Computed values

β-Si3N4(0001) with 6.0 Cl and 6.0 NH per nm², etch step (*N)2(*NH)SiCl + HCl(g) → (*N)(*NH)SiCl2 + *NH (HCl breaking the Si-N back bond (to *N)), 1.50 nm² cell by r²SCAN+rVV10 (remark: one edge is a state of the slab's back) => theoretical gap of the thin slab with its surface states (before the step) 4.57 eV
an Al vacancy near the interface of pseudomorphic Al0.25Ga0.75N on GaN(0001), 1.6 Å into the Al0.25Ga0.75N from interface 1, the Ga face, (0001), of GaN against Al0.25Ga0.75N, at a site bonded to 4 N by TASK (remark: one site in one model; one charge is only metastable; the defect moves or rebonds away from this site; the same calculation in HSE06 missed its lab check) => transition level above valence band of GaN (+4/+3) -0.50 eV
amorphous mixed oxide of indium, gallium and zinc in the atomic proportions 2:1:3, Zn atom (bonded to 4 O; 3.60 Å from the defect) at an O vacancy (charge +2; the missing O was bonded to 1 Ga and 3 Zn; nearest metals Zn at 2.2 Å, Ga at 2.2 Å, Zn at 2.2 Å, Zn at 2.6 Å and Ga at 3.2 Å) by HSE06 on r²SCAN geometries (remark: such values missed their lab check; a learned potential made the glass; includes a lasting rearrangement of the glass) => quadrupole coupling C_Q of ⁶⁷Zn 17.4 MHz
WO$_{3}$ glass, reaction W-O + HCl → W-Cl + H-O of one molecule with one W-O bond, at one 1.81 Å bond picked as typical, with the attacked W bonded to 4 O, and the leaving O to 2 W at an angle of 124° to the bond by r²SCAN+rVV10 (remark: a learned potential made the glass; its cells are open ones, with large voids; the attacked bond doesn't fully break) => theoretical gap of the cell at Γ (at the transition state) 2.44 eV, theoretical gap of the cell at Γ (in the product) 2.43 eV
Nb$_{2}$N in P$\bar{3}$1m, In diffusing by the vacancy mechanism, on Nb's site, paired with a vacancy of Nb by RPBE on r²SCAN geometries (remark: not checked against measurements) => solute-vacancy binding energy (positive if they attract) 0.35 eV
amorphous mixed oxide of indium, gallium and zinc in the atomic proportions 3:2:1, In atom (bonded to 5 O; to 6 O without the defect; 2.57 Å from the defect) at an O vacancy holding one H (charge +1; as H on metal; the missing O was bonded to 2 In and 2 Ga; nearest metals Ga at 1.8 Å, Ga at 2.1 Å, In at 2.5 Å, In at 2.6 Å and In at 3.6 Å) by r²SCAN (remark: such values missed their lab check, which had only other elements; a learned potential made the glass) => quadrupole coupling C_Q of ¹¹⁵In 349 MHz, field-gradient asymmetry η 0.45
Al$_{7}$BN$_{8}$ in Cm, Re-for-Al substitution, an ordered alloy, on the 4b site with 4 N neighbours at a mean 1.90 Å by DD-RSH-CAM (remark: spin-orbit coupling matters here, and is left out; less sure for a partly filled d or f shell) => transition level above valence band (+4/+3) 0.92 eV, transition level below conduction band (+4/+3) 4.97 eV, transition level above valence band (+3/+2) 1.82 eV, transition level below conduction band (+3/+2) 4.08 eV, transition level above valence band (+2/+1) 3.08 eV, transition level below conduction band (+2/+1) 2.81 eV
C in Fd-3m, Ag on C's site, charge 0, spin 3/2, about Td symmetry, nucleus: C with 3 C at 1.49 Å and 1 Ag at 1.90 Å, 1.9 Å from the atom with the most spin, mean of 4 alike by HSE => principal ¹³C hyperfine value (smallest in size) 2.71 MHz, principal ¹³C hyperfine value (middle in size) 2.71 MHz, principal ¹³C hyperfine value (largest in size) 53.5 MHz, core-polarization part of the isotropic ¹³C hyperfine coupling -21.0 MHz
beta-Ga2O3 in C2/m, Fe on Ga's site next to Si on Ga's site, charge +1, spin 5/2, on the Ga site with 4 O at a mean 1.84 Å and the Ga site with 6 O at a mean 2.00 Å, about Cs symmetry, nucleus: Ga with 4 O at 1.83 to 1.86 Å, 3.28 Å from the atom with the most spin, mean of 2 alike by DD-PBE0 on HSE06 geometries (remark: the isotropic part lacks core polarization) => isotropic ⁶⁹Ga hyperfine coupling a 4.42 MHz, axial ⁶⁹Ga hyperfine coupling b (A∥ = a + 2b) 0.74 MHz
vacuum-separated Hf$_{0.5}$Zr$_{0.5}$O$_{2}$ (001) slab containing 6 cation planes and constructed from the non-centrosymmetric orthorhombic structure (space group Pca2_1), polar axis c, Hf and Zr in alternate planes, with 1 × (3 O replaced by 2 N) on each face per 26 Å² cell, faces named by its polarization as cut by one-shot HSE06 on r²SCAN+rVV10 orbitals and geometries (remark: not checked against measurements; the film left that phase as it relaxed, and what it became depends on the search; the k-mesh can miss a band edge) => ionisation energy (polarization's negative face) 6.03 eV, electron affinity (polarization's positive face) 3.70 eV, electron affinity (polarization's negative face) 2.25 eV, theoretical band gap (counting any surface states) 3.8 eV
amorphous HfO2 with 6.7 OH per nm², Si atom (bonded to C and 3 Cl, and to O of the surface) of intact adsorbed SiMeCl3, coverage 0.84 per nm² by HSE06 ΔSCF on r²SCAN+rVV10 geometries (remark: not checked against measurements; one small patch, and a learned potential made the glass; at best metastable, as a reacted form is lower; a bond of the surface opens) => core-level Si 2p3/2 binding-energy shift (relative to Si bonded to C and 3 Cl in gaseous SiMeCl3) -1.91 eV
dissociation of adsorbed SiH$_{2}$Cl$_{2}$ into adsorbed SiHCl$_{2}$ and adsorbed H on the Si-terminated (011) surface of IrSi (b < a < c setting) precovered with 19.1 Ir per nm², 1.57 nm² cell by optB88-vdW//rev-vdW-DF2 (remark: the same calculation in rev-vdW-DF2 missed its lab check on clean surfaces' barriers; the surface itself rearranges; it may split as it lands; the saddle is mainly another motion than the bond's breaking) => activation barrier from the adsorbed reactant 0.09 eV
gaseous NbF4(OiPr), name: tetrafluoro(isopropoxo)niobium by G0W0@ωB97X-D3(BJ)//ωB97X-D3(BJ) (remark: not checked against measurements) => binding energy of occupied level 19 (counted from the highest, with levels of like energy grouped) 20.6 eV, binding energy of occupied level 20 (counted from the highest, with levels of like energy grouped) 23.4 eV, binding energy of occupied level 21 (counted from the highest, with levels of like energy grouped) 25.5 eV, binding energy of occupied level 22 (counted from the highest, with levels of like energy grouped) 31.6 eV, binding energy of occupied level 23 (counted from the highest, with levels of like energy grouped) 35.3 eV, binding energy of occupied level 24 (counted from the highest, with levels of like energy grouped) 36.2 eV
amorphous In-Ga-Zn oxide (In:Ga:Zn = 2:3:1), O atom (bonded to 1 In and 2 Ga; 2.48 Å from the defect) at an O vacancy (charge +2; the missing O was bonded to 2 In, 1 Ga and 1 Zn; nearest metals In at 2.0 Å, Zn at 2.0 Å, In at 2.4 Å, Ga at 2.6 Å and Ga at 3.6 Å) by LAK on r²SCAN geometries (remark: such values missed their lab check; a learned potential made the glass) => quadrupole coupling C_Q of ¹⁷O 5.13 MHz
gas-phase ligand-exchange reaction Hf(C$_{2}$H$_{5}$)$_{2}$F$_{2}$ + Zn(C$_{2}$H$_{5}$)$_{2}$ → Hf(C$_{2}$H$_{5}$)$_{3}$F + Zn(C$_{2}$H$_{5}$)F by PW6B95-D3(BJ)//ωB97X-D3(BJ) (remark: not checked against measurements) => reaction enthalpy at 298 K 118.1 kJ/mol
InGaZnO$_{4}$ in the amorphous phase, O atom (of a hydroxyl; neighbours In at 2.10 Å (which has 6 O), In at 2.14 Å (5 O); H at 0.995 Å; 1.0 Å from the defect) at interstitial H (charge +1; as a hydroxyl; nearest metals Zn at 2.6 Å, In at 2.6 Å, Ga at 2.6 Å, In at 2.7 Å and Zn at 2.8 Å), 1 eV broadening, energy scale calibrated to ZnO's measured peak by r²SCAN with half a core hole (remark: such values missed their lab check; a learned potential made the glass; includes a lasting rearrangement of the glass) => onset of the O K-edge absorption (where the cross-section reaches 0.25 Mb) 532.67 eV, centroid of the O K-edge absorption (over 528 to 548 eV) 540.17 eV, peak energy of the O K-edge absorption (1st of 2 peaks) 534.2 eV, peak energy of the O K-edge absorption (2nd of 2 peaks) 540.6 eV
electron-induced ion-pair dissociation of gaseous ZrF$_{4}$(PH$_{3}$) into PH$_{3}$⁺ and ZrF$_{4}$⁻ by CCSD(T)//ωB97X-D3(BJ) (remark: not checked against measurements) => thermochemical threshold energy at 0 K 9.65 eV
Ga in place of one Si atom 4.5 Å below the Mo/Si-terminated tetragonal MoSi2(110) surface by BEEF-vdW on rescaled rev-vdW-DF2 geometries (remark: the same calculation in rev-vdW-DF2 missed its lab check on pure metals) => substitution energy (Ga taken from gaseous GaH3 minus 3/2 H2, Si returned to solid Si) -0.65 eV
4H-SiC, Os-for-Si substitution, 4H polytype, charge +2, spin 1, on the quasi-cubic site of Si, about C3v symmetry, nucleus: C with 4 Si at 1.88 to 1.89 Å, 4.8 Å from the atom with the most spin, mean of 3 alike by HSE => isotropic ¹³C hyperfine coupling a 1.37 MHz, axial ¹³C hyperfine coupling b (A∥ = a + 2b) 0.59 MHz, net spin on the atom (in its Voronoi cell) 0.008 electrons, net p spin on the atom (in its PAW sphere) 0.005 electrons
BaZrO$_{3}$ (perovskite, 8 f.u.) with Ba-for-Zr substitution (×1) and O vacancy (×1), lowest arrangement found, stress-free, space group P1, pseudocubic axes a ≤ b ≤ c, single domain at 0 K and fixed strain by DFT-LDA (remark: the same calculation in r2SCAN+rVV10 missed its lab check; the cell is polar, so this may be a frozen ferroelectric's response) => mean static permittivity 37.5, static permittivity along a 32.2, static permittivity along b 38.5, static permittivity along c 41.8
rutile SnO$_{2}$, N-for-O substitution by r²SCAN => unpaired electrons (charge +5) 0.0, unpaired electrons (charge +1) 0.0
LaCl3(10-10), reaction La* + dmpe(g) → La(dmpe)* (dmpe = 1,2-bis(dimethylphosphino)ethane) at a top La atom (originally bonded to 8 Cl), 1.96 nm² cell by r²SCAN+rVV10 (remark: not checked against measurements) => reaction energy of the ligand's uptake -2.14 eV
wurtzite BeO in P63mc, C on Be's site, charge -2, C relaxed off the site, like an interstitial beside a vacancy by r²SCAN => on-site force constant of C (softest direction) 9.7 eV/Å², on-site force constant of C (intermediate direction) 31.2 eV/Å², on-site force constant of C (stiffest direction) 69.8 eV/Å²
the gas-phase ligand exchange HfH3I + BH3 → HfH4 + BH2I by PBE0-D3(BJ)//ωB97X-D3(BJ) (remark: not checked against measurements) => reaction enthalpy at 298 K 126.0 kJ/mol